## PdGa5 in I4/mcm
r²SCAN results
density of states at the Fermi energy: 0.20 per eV per atom

## Y4Ga2N in I4/mmm
r²SCAN results
density of states at the Fermi energy: 0.44 per eV per atom

## Ca₄YMg₅ in P4/mmm, #123
r²SCAN results
density of states at the Fermi energy: 0.75 per eV per atom

## HoCu₄Ag in F4̄3m, #216
r²SCAN results
density of states at the Fermi energy: 0.56 per eV per atom

## LaPdPtIn in P3̄m1, #164
r²SCAN results
density of states at the Fermi energy: 0.48 per eV per atom

## SrScPt₂In in I4̄m2, #119
r²SCAN results
density of states at the Fermi energy: 0.57 per eV per atom

## La4GaGe3 in Pmm2
r²SCAN results
density of states at the Fermi energy: 0.46 per eV per atom

## D019 TiAl₃
r²SCAN results
density of states at the Fermi energy: 0.54 per eV per atom

## ScMnGa₂ in Cmcm, #63
r²SCAN results
density of states at the Fermi energy: 0.50 per eV per atom

## Y₆CO₂N₃ in C2/m, #12
r²SCAN results
density of states at the Fermi energy: 0.13 per eV per atom

## Ti3Nb2Ga in P-3m1
r²SCAN results
density of states at the Fermi energy: 0.58 per eV per atom

## MnCo₂Ni₅ in Fmm2, #42
r²SCAN results
density of states at the Fermi energy: 0.74 per eV per atom

## BiAuTe in P3m1, #156
r²SCAN+rVV10 results
density of states at the Fermi energy: 0.35 per eV per atom

## ScIr₃Si₇ in R3̄c, #167
r²SCAN results
density of states at the Fermi energy: 0.037 per eV per atom

## Hf₆NiSi₂ in P6̄2m, #189
r²SCAN results
density of states at the Fermi energy: 0.70 per eV per atom

## BiZnF₆ in P3̄1c, #163
r²SCAN results
density of states at the Fermi energy: 0.36 per eV per atom

## Y₂CrRuO₇ in Imma, #74
r²SCAN+U results
density of states at the Fermi energy: 0.16 per eV per atom

## Hf₂VIr₃ in R3̄m, #166
r²SCAN results
density of states at the Fermi energy: 0.78 per eV per atom

## V₆CrSn in Pm3̄, #200
r²SCAN results
density of states at the Fermi energy: 0.47 per eV per atom

## Sr₂NiCuSn₄ in Amm2, #38
r²SCAN results
density of states at the Fermi energy: 0.39 per eV per atom

## Rh₂Pd₄Pt₅ in C2/m, #12
r²SCAN results
density of states at the Fermi energy: 1.13 per eV per atom

## Cr2SnV3(PO4)6 in P1
r²SCAN+U results
density of states at the Fermi energy: 0.27 per eV per atom

## BaCa₃Cu in Pm3̄m, #221
r²SCAN results
density of states at the Fermi energy: 0.66 per eV per atom

## Mn₆GeSi in P4/mmm, #123
r²SCAN results
density of states at the Fermi energy: 0.49 per eV per atom

## BaMg₂Ge in P4/nmm, #129
r²SCAN results
density of states at the Fermi energy: 0.21 per eV per atom

## Mg₃Ag₄Zn₄ in I4/mmm, #139
r²SCAN results
density of states at the Fermi energy: 0.24 per eV per atom

## Sc2Fe5SiB2 in Pbam
r²SCAN results
density of states at the Fermi energy: 0.40 per eV per atom

## Rh₉Ir₂Cu in P4/mmm, #123
r²SCAN results
density of states at the Fermi energy: 1.13 per eV per atom

## Mg2Pd8Se in Immm
r²SCAN results
density of states at the Fermi energy: 0.33 per eV per atom

## VCrC in P2₁2₁2, #18
r²SCAN results
density of states at the Fermi energy: 0.59 per eV per atom

## SrMgIr₂Si in P4/nmm, #129
r²SCAN results
density of states at the Fermi energy: 0.22 per eV per atom

## HfAg₄Zn₅ in P4/mmm, #123
r²SCAN results
density of states at the Fermi energy: 0.33 per eV per atom